Calculated properties

rhombohedral Pt₃Se₄Te₂ [R3, no. 146] / rev-vdW-DF2 / DOS within ~0.4 eV of EF 0.364 states/eV per atom
monoclinic Cd₅SSe₄ [C2/m, no. 12] / PET-MAD-S 1.6 (machine-learned potential) / volume 22.4 Å³/atom
monoclinic Al₂Cu₃In₃Ni₂ [Cm, no. 8] / PBEsol / E_f -0.19 eV/atom
Y4PtSe2S [P2/m], La substituting for Y (next to 2 Pt, 1 S and 3 Se), 1 in 16 / r²SCAN / a-axis lattice constant 7.118 Å / b lattice parameter 3.997 Å / lattice constant c 7.165 Å / mean dopant-site bond length (CN = 6) 2.948 Å / volume change per atom 1.093 %
Zr2Ti5NiSi8 [Pm], neutral Si vacancy (site 1 of 8), 32-atom cell / HSE06 / DOS within ~0.4 eV of EF 0.408 states/eV per atom
rhombohedral Sb₃Se₂ [R3̄m, no. 166] / optB86b-vdW / DOS within ~0.4 eV of EF 0.497 states/eV per atom
rhombohedral Mg₅N₈Ta₃ [R3̄m, no. 166], neutral missing magnesium atom (v_Mg) (site 1 of 3), 32-atom supercell, referenced to the pure elements / PBEsol / ΔEf 3.81 eV
Fe6Co4PdNi [P2/m], neutral N interstitial, 24-atom cell, from the pure elements / PBEsol / ΔEf -0.28 eV
c-trizirconium tetranitride, copper atom occupying a zirconium lattice site (Cu_Zr), doped with 8.33% copper / HSE06 / calculated width of the largest electronic gap close to EF 0.579 eV / calculated energy gap between occupied and unoccupied states 0.000 eV; vs measured: undoped Zr3N4 (cubic Th3P4 type, I-43d): band gap = 1.6 eV (direct; spectroscopy combined with theory, soft X-ray spectroscopy)
trigonal Ge₂Ir₂LaMg [P3̄m1, no. 164], calcium atom occupying a lanthanum lattice site (Ca_La), 1 out of 6 / PBEsol / DOS within ~0.4 eV of EF 0.478 states/eV per atom
rhombohedral Ga₅N₂P₂Sb(112̄0) surface [R3m, no. 160], slab thickness = 5.5 Å / HSE06 / calculated lowest direct bandgap 0.719 eV
tetragonal Ga₂HfZr(110) surface [I4₁md, no. 109], slab thickness = 8.1 Å / HISS / calculated E_gap 0.00 eV
tetragonal Ag₂InMg₂ [P4/mbm, no. 127] / r²SCAN / a-axis lattice constant 7.564 Å / lattice constant c 3.454 Å
monoclinic F₅K₄Rb(100) surface [C2/m, no. 12], slab thickness = 11.0 Å / HISS / calculated E_gap 6.43 eV
hexagonal BiC₂GeHf₄ [P6̄m2, no. 187] / PBEsol / incompressibility 146 GPa
rhombohedral AlNZr₆(112̄0) surface [R3̄, no. 148], slab thickness = 12.6 Å / N12 / DOS within ~0.2 eV of EF 1.111 states/eV per atom
monoclinic AuNSr₂ [P2₁/m, no. 11] / PBEsol / G_Hill 25.59 GPa / Hill-averaged Young's modulus 66.09 GPa / ν (Hill average) 0.292 / aggregate compressional wave velocity VP 3.510 km/s / polycrystalline shear wave velocity 1.903 km/s / Debye temperature (elastic) 223.3 K
orthorhombic Al₄MoTi [Imma, no. 74] / r²SCAN / magnetic moment 0.08 μB per atom
rhombohedral Bi₁₀Te₃ [R3̄m, no. 166] / rVV10 / DOS within ~0.4 eV of EF 0.208 states/eV per atom
Hf2O [Pnnm] / WC (remark: doubtful: it includes the strain energy of another functional's geometry) / E_f -1.83 eV/atom
tetragonal cobalt distannide [I4/mcm, no. 140], zirconium atom occupying a cobalt lattice site (Zr_Co), 1 out of 8 / HSE06 / DOS within ~0.4 eV of EF 0.376 states/eV per atom
Sr2Bi2O5 [P21/c], neutral O vacancy (site 2 of 3), 36-atom cell, from the pure elements / PBEsol / ΔEf 3.41 eV
monoclinic MgS₅Te₃Zn₇ [Cm, no. 8], bismuth atom occupying a sulfur lattice site (Bi_S) (site 4 of 5), 1 out of 10 / r²SCAN / total spin magnetic moment of the cell 1 μB / largest on-site spin moment 0.218 μB
orthorhombic GeMn₆V₅ [Cmmm, no. 65] / PET-OMat-S (machine-learned potential) / G_Hill 110.8 GPa / Hill-averaged Young's modulus 280.0 GPa / ν (Hill average) 0.264 / aggregate compressional wave velocity VP 6.726 km/s / polycrystalline shear wave velocity 3.809 km/s / Debye temperature (elastic) 552.2 K